Simulation summary

Mg7Pd2Ag [P3m1], (11-20) facet, 6.9-Å-thick slab
functional: DFT (r2SCAN)
remark: doubtful: the cell's symmetry or starting geometry may have kept it from a lower structure
geometric slab thickness excluding atomic radii: 5.278 angstrom

PdSn [Pnma]
functional: DFT-PBEsol
formation enthalpy: -0.6 eV atom⁻¹

Al3As2Sb [Pmn21]
functional: hybrid DFT (HSE06)
calculated E_gap: 1.3 eV

Sr5InAl8 [R-3m], neutral Al vacancy (3-fold site), 28-atom cell
functional: DFT-PBEsol
mean density of states in a window of roughly ±0.4 eV centred on E_F: 0.504 states/eV per atom

AgCu9 [P4/mmm], (101) facet, 7.7-Å-thick slab
functional: hybrid DFT (HSE06)
remark: doubtful: it includes the strain energy of another functional's geometry
surface energy σ: 1.4 J/m²

VRh8, (100) film, ≈8-Å-thick layer, film plane {110} in the underlying cubic frame, outermost Rh exchanged for Ni
functional: DFT (r2SCAN)
remark: doubtful
net magnetization: 0.5 μB/atom

ReCl3 [R-3m], F incorporated on the Cl sublattice (site 3 of 3), site fraction 1/18
functional: SOGGA11
calculated widest band gap in the vicinity of the Fermi level: 0.953 eV
calculated highest occupied to lowest unoccupied eigenvalue gap: 0.953 eV

Ba2Cd2As3 [C2/m], Cu incorporated on the Cd sublattice (site 2 of 2), site fraction 1/12
functional: DFT-PBEsol
energy of substitution: 0.8 eV